Simulation summary

wurtzite GaAs (space group P63mc); r²SCAN; structural energy difference, rocksalt (RS) minus this structure 408 meV/atom
LiI (space group P63mc); r²SCAN+rVV10; structural energy difference, rocksalt (RS) minus this structure -1 meV/atom